First-principles data

formula	symmetry	functional	theoretical VBM–CBM gap [eV]
Ti2MoTe6	C2/m	HSE	0.00